DFT results

Q: What does r2SCAN+D3(BJ) give for YSeO (Cmce) (remark: doubtful)?
A: The mean electron mass is 0.41 electron masses.

Task: estimate the HSE06 result for thallium nickel bromide (Tl₂NiBr₅) (I4mm).
Answer: mean electron mass 0.92 electron masses

Task: estimate the LDA result for BiAsTe3 (Cm).
Answer: mean electron mass 0.14 electron masses

Q: What does PBEsol give for ordered Ga₀.₈Al₀.₂P (I-4m2) (remark: doubtful)?
A: The mean electron mass is 0.34 electron masses.

Q: What does PBEsol give for CsKMnF₂Cl₄ (I-4m2)?
A: The mean electron mass is 1.14 electron masses.

Task: estimate the PBEsol result for cesium rubidium rhodium chloride (Cs₂RbRhCl₆) (Fm-3m).
Answer: mean electron mass 0.78 electron masses

Q: What does HSE03 give for Ca₂Mg₂AsS₂Cl (Imm2)?
A: The mean electron mass is 0.25 electron masses.

Task: estimate the HSE06 result for cadmium mercury magnesium sulfide (Cd₂HgMgS₄) (R3m).
Answer: mean electron mass 0.16 electron masses

Q: What does r2SCAN+D3(BJ)+SOC give for In₂Ga₂S₃Se (R3m)?
A: The mean electron mass is 0.18 electron masses.

Task: estimate the r2SCAN result for sodium bismuth sulfide (NaBiS₂) (R3m).
Answer: mean electron mass 0.25 electron masses

Q: What does MS2 give for NaGeP (P3m1)?
A: The mean electron mass is 0.27 electron masses.

Task: estimate the PBEsol result for silver zinc indium sulfide (AgZnInS₃) (Cm).
Answer: mean electron mass 0.09 electron masses

Task: estimate the PBEsol result for lithium thallium iodide (LiTlI₂) (Cmcm).
Answer: mean electron mass 0.38 electron masses

Task: estimate the PBEsol+D3(BJ) result for KIF₂ (P6₃/mmc).
Answer: mean electron mass 0.84 electron masses

Q: What does TASK give for half-Heusler LiCaP (F-43m)?
A: The mean electron mass is 0.66 electron masses.

Q: What does PBEsol give for NaLi₄NBr₂ (R-3m)?
A: The mean electron mass is 0.31 electron masses.